Q: What does r2SCAN+rVV10 give for Ca2Pt2In in C2/c?
A: The elongation of the equilibrium crystal habit is 1.12, the flatness of the Wulff polyhedron is 1.01, the Wulff area fraction of the main facet family is 17 %, the average surface energy γ_avg of the Wulff particle is 1.166 J/m^2, the energy of formation of a 5 nm nanocrystal is -0.753 eV/atom and the particle sphericity from the Wulff construction is 0.96.

Q: What does r2SCAN+rVV10 give for AgSn4Se8 in R-3m?
A: The elongation of the equilibrium crystal habit is 1, the flatness of the Wulff polyhedron is 1.421, the Wulff area fraction of the main facet family is 31 %, the average surface energy γ_avg of the Wulff particle is 0.42 J/m^2, the energy of formation of a 5 nm nanocrystal is -0.323 eV/atom and the particle sphericity from the Wulff construction is 0.91.